DFT results

1. Ag4PbMg7Ga4Se16 [P1, triclinic]: HSEsol magnetization M 0.0 μB per atom